Computed values

With PBEsol on HSE06 geometries, we obtain for the Ta-N pair (Ta_Hf–N_i) in baddeleyite-type hafnium oxide (charge state +1, total spin 1/2, approximate point group C1) (remark: this charge is never the stable one) a total spin-up minus spin-down population of the Hf atoms of 0.03 electrons, a total spin-up minus spin-down population of the N atoms of 0.47 electrons, a total spin-up minus spin-down population of the O atoms of 0.51 electrons and a total spin-up minus spin-down population of the Ta atoms of -0.01 electrons.
Calculations on the Sr-Ti pair (SrHf–TiHf) in HZO (Pc) (polar o-phase, (001) planes stacked Hf/Zr/Hf/Zr, q = -1, spin state S = 1/2, local symmetry ~C1) with PBEsol on HSE06 geometries (remark: this charge is never the stable one) yield a total spin-up minus spin-down population of the Hf atoms of -0.01 electrons, a total spin-up minus spin-down population of the O atoms of 0.99 electrons, a total spin-up minus spin-down population of the Sr atoms of 0.02 electrons, a total spin-up minus spin-down population of the Ti atoms of 0.00 electrons and a total spin-up minus spin-down population of the Zr atoms of 0.00 electrons.